First-principles data

Y-doped layered hexagonal GaN (8.33% of cation sites, layers held flat), ε_xx = ε_yy = 0% referred to the wurtzite phase's (0001) plane, one SQS realization, Ga44Y4N48 / r2SCAN+rVV10 / average effective coordination number of Ga: 3.1 / average bond length of Ga: 1.856 Å / average effective coordination number of Y: 4.3 / average bond length of Y: 2.181 Å / average effective coordination number of N: 2.9 / average bond length of N: 1.860 Å
Ga-doped tetragonal (P42/nmc) Hf0.75Zr0.25O2 with Ga on 6.25% of cation sites and compensating vacancies on 1.56% of O sites, stress-free, Hf23Zr7Ga2O63 SQS supercell, one configuration / r2SCAN+rVV10 (remark: the tetragonal cell is distorted, and is tetragonal only on average) / average effective coordination number of Ga: 4.2 / average bond length of Ga: 1.890 Å / average effective coordination number of Hf: 6.5 / average bond length of Hf: 2.129 Å / average effective coordination number of Zr: 6.6 / average bond length of Zr: 2.147 Å
Sb-doped layered hexagonal GaN (8.33% of cation sites, layers held flat), stress-free, Ga44Sb4N48 SQS supercell, one configuration / r2SCAN+rVV10 / average effective coordination number of Ga: 3.6 / average bond length of Ga: 1.952 Å / average effective coordination number of Sb: 3.7 / average bond length of Sb: 2.184 Å / average effective coordination number of N: 3.5 / average bond length of N: 1.958 Å
polar orthorhombic (Pca21) Hf0.5Zr0.5O2 with Ga on 6.25% of the cation sites and compensating vacancies on 1.56% of the O sites, clamped to the polar phase's (001) plane at -3% biaxial strain, in its own lowest orientation, one quasi-random Hf15Zr15Ga2O63 cell / r2SCAN+rVV10 / average effective coordination number of Ga: 5.1 / average bond length of Ga: 1.967 Å / average effective coordination number of Hf: 6.7 / average bond length of Hf: 2.120 Å / average effective coordination number of Zr: 6.5 / average bond length of Zr: 2.128 Å
anatase TiO2 with 2 Ga for Ti and 1 O vacancy in 12 formula units, lowest arrangement found, stress-free, space group C2/m / r2SCAN+rVV10 (remark: not checked against measurements) / effective CN of Ga atoms: 4.8 / maximum Ga displacement from the ideal position: 0.26 Å / maximum O displacement from the ideal position: 1.21 Å
Ga/V co-doped tetragonal Hf0.5Zr0.5O2 (P42/nmc) with 9.38% Ga and 9.38% V on the cation sites, stress-free, Hf13Zr13Ga3V3O64 SQS supercell, one configuration / r2SCAN+rVV10 (remark: the tetragonal cell is distorted, and is tetragonal only on average) / average effective coordination number of Ga: 4.1 / average bond length of Ga: 1.883 Å / average effective coordination number of Hf: 6.3 / average bond length of Hf: 2.116 Å / average effective coordination number of Zr: 6.2 / average bond length of Zr: 2.126 Å
Gd-doped wurtzite GaN with Gd on 16.7% of cation sites, (0001) film, -3% biaxial strain, one Ga40Gd8N48 SQS / r2SCAN+rVV10 / average effective coordination number of Ga: 4.0 / average bond length of Ga: 1.936 Å / average effective coordination number of Gd: 4.0 / average bond length of Gd: 2.219 Å / average effective coordination number of N: 3.7 / average bond length of N: 1.953 Å
Lu-doped wurtzite GaN with Lu on 8.33% of cation sites, stress-free, Ga44Lu4N48 SQS supercell, one configuration / r2SCAN+rVV10 / average effective coordination number of Ga: 4.0 / average bond length of Ga: 1.951 Å / average effective coordination number of Lu: 4.0 / average bond length of Lu: 2.144 Å / average effective coordination number of N: 3.9 / average bond length of N: 1.959 Å
B-doped layered hexagonal GaN (8.33% of cation sites, layers held flat), ε_xx = ε_yy = +3% referred to the wurtzite phase's (0001) plane, one SQS realization, Ga44B4N48 / r2SCAN+rVV10 / average effective coordination number of Ga: 3.5 / average bond length of Ga: 1.920 Å / average effective coordination number of B: 3.0 / average bond length of B: 1.513 Å / average effective coordination number of N: 2.8 / average bond length of N: 1.815 Å
rocksalt-structured GaN with 8.33% of its cation sites taken by Mg and 8.33% by Si, stress-free, Ga40Mg4Si4N48 SQS supercell, one configuration / r2SCAN+rVV10 / average effective coordination number of Ga: 5.9 / average bond length of Ga: 2.097 Å / average effective coordination number of Si: 6.0 / average bond length of Si: 1.954 Å / average effective coordination number of Mg: 6.0 / average bond length of Mg: 2.172 Å
GaN in the NaCl (B1) structure with 12.5% silicon on the metal sites and compensating metal vacancies on 4.17% of them, stress-free, Ga40Si6N48 SQS supercell, one configuration / r2SCAN+rVV10 / average effective coordination number of Ga: 5.7 / average bond length of Ga: 2.087 Å / average effective coordination number of Si: 5.6 / average bond length of Si: 1.918 Å / average effective coordination number of N: 5.4 / average bond length of N: 2.056 Å
layered hexagonal (held flat) GaN with B on 4.17% of the cation sites, clamped to the wurtzite phase's (0001) plane at -1% biaxial strain, one quasi-random Ga46B2N48 cell / r2SCAN+rVV10 / average effective coordination number of Ga: 3.1 / average bond length of Ga: 1.832 Å / average effective coordination number of B: 3.0 / average bond length of B: 1.469 Å / average effective coordination number of N: 2.9 / average bond length of N: 1.789 Å
wurtzite GaN with La on 33.3% of the cation sites, (0001) film at -2% biaxial strain, one quasi-random Ga32La16N48 cell / r2SCAN+rVV10 / average effective coordination number of Ga: 3.9 / average bond length of Ga: 1.968 Å / average effective coordination number of La: 4.1 / average bond length of La: 2.371 Å / average effective coordination number of N: 3.1 / average bond length of N: 2.005 Å
cubic zinc-blende GaN with 16.7% of the cations substituted by Lu, stress-free, Ga40Lu8N48 SQS supercell, one configuration / r2SCAN+rVV10 / average effective coordination number of Ga: 4.0 / average bond length of Ga: 1.958 Å / average effective coordination number of Lu: 4.0 / average bond length of Lu: 2.149 Å / average effective coordination number of N: 3.9 / average bond length of N: 1.977 Å
rock salt GaN with B on 4.17% of the cation sites, stress-free, one quasi-random Ga46B2N48 cell / r2SCAN+rVV10 / average effective coordination number of Ga: 5.7 / average bond length of Ga: 2.093 Å / average effective coordination number of B: 3.0 / average bond length of B: 1.487 Å / average effective coordination number of N: 5.1 / average bond length of N: 2.014 Å
Sc-doped layered hexagonal GaN (33.3% of cation sites, layers held flat), ε_xx = ε_yy = -3% referred to the wurtzite phase's (0001) plane, one SQS realization, Ga32Sc16N48 / r2SCAN+rVV10 / average effective coordination number of Ga: 3.2 / average bond length of Ga: 1.853 Å / average effective coordination number of Sc: 3.9 / average bond length of Sc: 2.052 Å / average effective coordination number of N: 3.2 / average bond length of N: 1.901 Å
rock salt GaN with Er on 41.7% of the cation sites, stress-free, one quasi-random Ga28Er20N48 cell / r2SCAN+rVV10 / average effective coordination number of Ga: 4.5 / average bond length of Ga: 2.076 Å / average effective coordination number of Er: 5.7 / average bond length of Er: 2.343 Å / average effective coordination number of N: 4.5 / average bond length of N: 2.157 Å